Calculated properties

Q: What does r2SCAN meta-GGA give for an O atom (of a hydroxyl; neighbours Ga at 1.87 Å (which has 4 O), Ga at 1.94 Å (6 O); H at 1.007 Å; 1.01 Å from the defect) at interstitial H (charge +1; as a hydroxyl; nearest metals Ga at 2.3 Å, In at 2.4 Å, Ga at 2.5 Å, Ga at 2.8 Å and In at 3.0 Å) in amorphous In-Ga-Zn oxide (In:Ga:Zn = 2:1:1) (remark: not checked against measurements; a learned potential made the glass; without the cell's charged background, about 0.2 eV higher per unit of positive charge; with the core hole its sign may differ)?
A: The initial-state O 1s core-level binding energy shift relative to the O average in the defect-free film is 0.71 eV and the initial-state O 1s core-level binding energy shift relative to the same atom in the defect-free structure is 1.16 eV.

Task: estimate the r²SCAN+rVV10//rev-vdW-DF2 result for CNH$_{2}$(a) → CNH(a) + H(a) on the Si-terminated (110) face of Mo$_{3}$Si (remark: the same calculation in rev-vdW-DF2 missed its lab check).
Answer: activation barrier relative to the adsorbed reactant 1.19 eV

Task: estimate the r2SCAN meta-GGA result for an O atom (neighbours Ga at 1.87 Å (which has 4 O), Ga at 1.98 Å (5 O), Ga at 2.10 Å (6 O); 3.21 Å from the defect) at an O vacancy (charge +1; the missing O was bonded to 3 Ga; nearest metals Ga at 1.9 Å, Ga at 2.4 Å, Ga at 3.0 Å, Ga at 3.2 Å and Ga at 3.7 Å) in amorphous Ga2O3 (remark: not checked against measurements; a learned potential made the glass; this form is never the stable one in HSE06).
Answer: ¹⁷O isotropic hyperfine coupling constant -55.4 MHz, principal ¹⁷O HFCC (smallest in magnitude) -46.8 MHz, intermediate-magnitude principal value of the ¹⁷O hyperfine tensor -46.9 MHz and principal ¹⁷O HFCC (largest in magnitude) -72.6 MHz

Q: What does ωB97X-D3(BJ) give for the transition state of the gas-phase protolysis WOCl4 + (CH3)3CNH2 → WO((CH3)3CNH)Cl3 + HCl (on the singlet surface)?
A: The H-Cl distance (forming bond) is 1.40 Å and the Mayer bond order between the bond-forming H and Cl atoms is 0.72.

Task: estimate the r²SCAN+rVV10 result for Mg-substituted m-phase ZrO$_{2}$ (P21/c) with a Mg cation fraction of 6.25% and a compensating O-vacancy fraction of 3.12% (zero external stress, random alloy modelled by one Zr$_{30}$Mg$_{2}$O$_{62}$ SQS).
Answer: β angle 99.2 deg and V/N$_{cation}$ 34.93 Å³

Task: estimate the HSE06+rVV10 on r²SCAN+rVV10 geometries result for single-atom Sc on a suspended graphene sheet with a 4N-substituted divacancy rim (remark: not checked against measurements; leaving the opening costs more).
Answer: ΔE‡ for passage through the sheet, relative to the landing site 0.96 eV

Task: estimate the transition-state theory on r²SCAN on r²SCAN+rVV10 geometries result for one N2 molecule in fluorosilicate glass (SiOF) with 7% F (modelled as Si36F8O68) (remark: not checked against measurements; the glass is a bond-switching model; uncertain by an order of magnitude or more; a real film may be far more permeable).
Answer: log10 of the permeation coefficient in mol/(m·s·Pa) (low-pressure limit, 25 °C, median of 5 cells) -28.9, log10 of the permeation coefficient in mol/(m·s·Pa) (low-pressure limit, 200 °C, median of 5 cells) -23.7, log10 of the permeation coefficient in mol/(m·s·Pa) (low-pressure limit, 400 °C, median of 5 cells) -20.9 and log10 of the permeation coefficient in mol/(m·s·Pa) (low-pressure limit, 900 °C, median of 5 cells) -18.1

Task: estimate the r²SCAN molecular dynamics result for the recoil ejection of SiF3 from the surface of Si0.5Ge0.5(100)-(2×1), with one H on each dimer atom, then modified (added HF: 3.3 per nm²) (kick along the outward normal to the group SiF3 as a whole, which has 1 Si-Ge bond to the surface and whose Si lies 1.40 Å below the highest atom, 1.22 nm² cell at 0 K, one trajectory after a recoil of 4.517 eV).
Answer: force pulling the SiF$_{3}$ fragment back toward the surface at 16.3 fs 1.73 eV/Å, force pulling the SiF$_{3}$ fragment back toward the surface at 34.3 fs 1.92 eV/Å, force pulling the SiF$_{3}$ fragment back toward the surface at 55.3 fs 1.77 eV/Å, force pulling the SiF$_{3}$ fragment back toward the surface at 80.8 fs 1.52 eV/Å, force pulling the SiF$_{3}$ fragment back toward the surface at 115.3 fs 0.94 eV/Å and force pulling the SiF$_{3}$ fragment back toward the surface at 164.8 fs 0.25 eV/Å

Q: What does ωB97M-V//ωB97X-D3(BJ) give for the gas-phase dissociative ionization e⁻ + tBuOH → OtBu⁺ (rearranged) + H + 2 e⁻ (parent molecule: tert-butanol)?
A: The 0 K thermochemical threshold energy is 10.27 eV.

Q: What does B3LYP-D4/C-PCM with no outer waters give for [MoOF$_{5}$(OH)]2− in water (pentagonal bipyramid, spin multiplicity 1)?
A: The shortest bonded Mo–F distance is 1.975 Å, the d$_{max}$(Mo–F) is 2.025 Å, the r(Mo-oxo) is 1.695 Å and the Mo–OH distance is 1.988 Å.

Task: estimate the r²SCAN with semicore states result for an In atom (bonded to 6 O at 2.12 to 2.28 Å) in low-density amorphous structure of InGaZnO$_{4}$ at 5.53 grams per cubic centimetre (defect-free quenched configuration #2) (remark: such values missed their lab check, which had only other elements; a learned potential made the glass).
Answer: ¹¹⁵In C_Q -146 MHz

Task: estimate the r²SCAN with HSE06 band edges result for a bismuth-on-zirconium substitution in zircon (ZrSiO$_{4}$) (remark: this method missed its lab check on levels).
Answer: no-phonon line energy for electron trapping by the defect in charge state 0 4.36 eV, lattice relaxation energy for electron capture by the 0 charge state 0.88 eV, average phonon energy ⟨ħω⟩ for electron trapping at a defect of charge 0 91 meV, lower bound on the Huang–Rhys factor S for electron capture in charge state 0 9.7, classical barrier for electron capture by multiphonon emission at a center of charge 0 3.43 eV and emission FWHM at 300 K for electron capture in charge state 0 0.69 eV

Q: What does a collision-limit estimate on r²SCAN-D4//PBE0-D3(BJ) give for the gas-phase reaction SiCpF3 → SiCpF2 + F (remark: not checked against measurements)?
A: The log10 of the upper-bound first-order rate constant (s⁻¹) in the high-pressure limit at 200 °C is -55.1, the log10 of the upper-bound first-order rate constant (s⁻¹) in the high-pressure limit at 300 °C is -42.4 and the log10 of the upper-bound first-order rate constant (s⁻¹) in the high-pressure limit at 400 °C is -33.5.

Q: What does r2SCAN meta-GGA give for an O atom (bonded to 1 In and 2 Zn; 2.69 Å from the defect) at interstitial H (charge -1; as a hydroxyl; nearest metals Zn at 2.3 Å, Zn at 2.6 Å, Zn at 2.6 Å, Zn at 2.6 Å and Zn at 2.7 Å) in indium zinc oxide (amorphous, 1 In per 2 Zn) (remark: such values missed their lab check; a learned potential made the glass; it may ionize in a larger cell; metals trap two of the electrons, and in HSE06 such forms are almost never as stable as charge +1)?
A: The ¹⁷O quadrupole coupling constant (C_Q) is 3.72 MHz and the η (EFG) is 0.47.

Task: estimate the r²SCAN+rVV10 result for V_O near the SiO$_{2}$/4H-SiC interface, polar (0001) and (000-1) faces (3.5 Å into the amorphous SiO2 from interface 1, the Si face, (0001), of 4H-SiC against SiO2, total charge 0, reaction: Si-Si + H2 → Si-H + H-Si) (remark: one path at one site in one model; not checked against measurements).
Answer: E$_{a}$,fwd 1.69 eV, E$_{TS}$ − E$_{FS}$ 2.95 eV and ΔE$_{rxn}$ -1.25 eV

Q: What does DD-r²SCAN give for a tin-on-silicon substitution next to a magnesium-on-silicon substitution in quartz (SiO$_{2}$) (P3$_{2}$21) (spin magnetic moments of 2 and 1 μB in charge states +2 and +1, respectively, metastable in charge state +1) (remark: it has rearranged away from the named sites; the same atoms are lower as another defect; such values missed their lab check)?
A: The E$_{em}$ for electron capture at q = +2 (vertical, if radiative) is 6.64 eV, the vertical photoionization energy for electron emission from charge state +1 is 10.06 eV, the vertical photoluminescence energy for hole capture at charge +1 is 0.52 eV and the vertical photoionization energy for hole emission from charge state +2 is 3.94 eV.

Task: estimate the PBE0-D3(BJ)//ωB97X-D3(BJ) result for the gas-phase dissociative ionization e⁻ + Rh(MeCp)(cod) → Rh(cod) + MeCp⁺ + 2 e⁻ (cod: 1,5-cyclooctadiene) (remark: not checked against measurements; a ground state's spin is unsure).
Answer: 0 K thermochemical threshold energy 11.74 eV

Task: estimate the r²SCAN+rVV10 result for a 4-atom Ti nanocluster on the CH$_{3}$-capped Si(111) surface, one CH$_{3}$ per top Si atom (remark: this method missed its lab check; reactions weren't searched for, so a lower one may exist).
Answer: energy of the configuration with broken surface bonds relative to the lowest-energy intact one -6.05 eV

Q: What does LC-ωPBE-D3(BJ)/SMD//B3LYP-D4 give for the aqueous cleavage of the Si-Si bond of SiH2(OH)-SiH2CH3 (a cluster model of carbon-doped silicon) by HF (3 further explicit waters, etchant at 1 mol/L, associative path) (remark: this method missed its lab check)?
A: The Gibbs energy change ΔG for forming the prereaction complex from the separated reactants at 25 °C is 20.4 kJ/mol, the ΔG(separated reactants → intermediate adduct) at 25 °C is 60.8 kJ/mol, the Gibbs energy ΔG of the second TS (silicon–silicon bond cleavage and hydrogen transfer) relative to the separate reactants at 25 °C is 116.4 kJ/mol and the ΔG of the product complex vs. separated reactants (25 °C) is -90.1 kJ/mol.

Task: estimate the GGA-PBEsol result for the vacancy-mediated Si self-diffusion jump in orthorhombic CaSi (Cmcm) (jump distance 2.44 Å, fractional displacement (0, -0.14, -0.5)) (remark: not checked against measurements).
Answer: migration energy E$_{m}$ 0.53 eV

Q: What does r2SCAN meta-GGA give for cubic Ir (Fm$\bar{3}$m) (constant hydrostatic P = 4 GPa, tension ∥ [100], other σ$_{ij}$ relaxed, σ and ε referenced to the state under P alone) (remark: past the first instability in r2SCAN)?
A: The true stress at 12.5% tensile strain is 46.5 GPa, the true stress at 15% tensile strain is 50.2 GPa, the true stress at 17.5% tensile strain is 52.6 GPa, the true stress at 20% tensile strain is 53.9 GPa, the true stress at 22.5% tensile strain is 54.2 GPa and the true stress at 25% tensile strain is 54.4 GPa.

Q: What does RPBE//r²SCAN+rVV10 give for the reaction Ti(CH3)* + F* + CH4(g) → Ti(CH3)2* + HF(g) at a top Ti atom (originally bonded to 4 O and 2 F) on fluorinated anatase TiO$_{2}$(101) at 10.3 F/nm² (surface area of 1.16 nm² per cell) (remark: not checked against measurements; a state may be metastable)?
A: The ΔE$_{rxn}$ for the ligand-uptake step is 2.81 eV.

Task: estimate the HSE06 hybrid DFT result for N on O's site in amorphous Ga-Zn oxide (Ga:Zn = 5:1) (at an O site originally bonded to Ga at 1.83 Å, Ga at 1.84 Å, Ga at 1.92 Å) (remark: a learned potential made the glass; not checked against measurements, and a related check on crystals missed; one site in one model).
Answer: reaction energy for filling the oxygen vacancy with ½N$_{2}$ (charge state 0 → -1, Fermi level at the CBM, negative if favorable) -0.69 eV and reaction energy for filling the oxygen vacancy with ½N$_{2}$ (charge state +2 → -1, Fermi level at the CBM, negative if favorable) -3.21 eV

Q: What does ωB97X-D3(BJ) give for the reactant complex of the gas-phase abstraction Si(CH3)3(N(CH3)2) + OH → Si(CH3)3(N(CH2)(CH3)) + H2O (doublet spin state)?
A: The length of the C–H bond that is cleaved in the reaction is 1.10 Å, the C-H MBO (bond broken on reaction) is 0.95, the O–H separation for the bond created by the reaction is 2.82 Å and the Mayer bond index of the O-H bond that the reaction creates is 0.00.

Q: What does r²SCAN ΔSCF on r²SCAN+rVV10 geometries give for an O atom (bonded to Mo) of intact adsorbed MoOCl4 on hydroxylated m-HfO$_{2}$($\bar{1}$11) with terminal and bridging OH coverages of 2.3 and 2.3 nm⁻² (coverage 0.76 × 10¹⁴ cm⁻²) (remark: its lab check passed, but had no case like this; partly dissociated, with a bond stretched by over 18%; a bond of the surface opens)?
A: The O 1s XPS shift due to initial-state effects, measured from the substrate's own peak is 2.18 eV.

Task: estimate the rev-vdW-DF2 result for CHCCHCHC adsorbed on Al-terminated theta-CuAl$_{2}$(001) (remark: this method missed its lab check).
Answer: E$_{form}$ using CH$_{4}$ gas and H$_{2}$ gas as references 5.71 eV

Task: estimate the ωB97M-V//ωB97X-D3(BJ) result for gaseous MoO2ClI (name: chloroiododioxomolybdenum) (remark: not checked against measurements; probably a little low, as the bonds to iodine come out too short).
Answer: EA_v 2.34 eV

Q: What does scalar-relativistic LDA give for a pair of neutral Be and Xe atoms in vacuum (lowest-energy state found, with respect to the isolated atoms) (remark: not checked against measurements)?
A: The interaction energy at a separation of 0.4 Å is 890.5 eV, the interaction energy at a separation of 0.45 Å is 667.0 eV, the interaction energy at a separation of 0.5 Å is 507.9 eV, the interaction energy at a separation of 0.6 Å is 303.3 eV, the interaction energy at a separation of 0.7 Å is 188.1 eV and the interaction energy at a separation of 0.8 Å is 122.5 eV.

Q: What does HSE06 on r²SCAN geometries give for As-substituted 4H-SiC (P63mc, 2.08% of Si atoms replaced, dopant density 1.0×10²¹ cm⁻³) (ordered neutral k-site dopants, 4 C neighbors, undoped-host lattice (r2SCAN), site sym. 3m, w/o SOC) (remark: not checked against measurements; another form is close in energy, and other methods may prefer it)?
A: The free electrons per dopant is 1.

Q: What does r2SCAN meta-GGA give for a freestanding 0.74 nm thick membrane with (111) surface orientation, made of cubic NiAl (Pm$\bar{3}$m) (ordered array of 7.1 hydrogen adatoms per nm² on the upper face of 9 atomic layers ending in aluminum on both sides)?
A: The DOS at E$_{F}$ per conductor atom is 0.345 states/(eV atom).

Task: estimate the r2SCAN meta-GGA result for an oxygen vacancy next to an aluminum-on-hafnium substitution in monoclinic ordered Hf$_{0.5}$Zr$_{0.5}$O$_{2}$ (Pc) (polar o-phase, (001) planes stacked Hf/Zr/Hf/Zr, q = -1, O site with 2 × d(Hf–O) of 2.13–2.25 Å and 2 × d(Zr–O) of 2.13–2.26 Å) (remark: the vacancy's electrons may be shared out unevenly).
Answer: mean Bader charge on 2 O atoms at 1.7 Å from the defect centre -1.44 e, atoms-in-molecules (AIM) charge of one oxygen atom 1.9 Å from the defect's center -1.44 e, atoms-in-molecules (AIM) charge of one zirconium atom 2.7 Å from the defect's center 2.39 e, atoms-in-molecules (AIM) charge of one hafnium atom 2.7 Å from the defect's center 2.15 e, mean Bader charge on 2 O atoms at 2.8 Å from the defect centre -1.38 e and atoms-in-molecules (AIM) charge of one oxygen atom 2.9 Å from the defect's center -1.33 e

Q: What does DFT-LDA give for monoclinic (P21/c) Hf$_{0.5}$Zr$_{0.5}$O$_{2}$ where La and Ga occupy 6.25% and 6.25% of the cation sites and compensating vacancies occupy 3.12% of the O sites (zero external stress, random alloy modelled by one Hf$_{14}$Zr$_{14}$La$_{2}$Ga$_{2}$O$_{62}$ SQS) (remark: not checked against measurements)?
A: The mean optical dielectric constant is 5.06.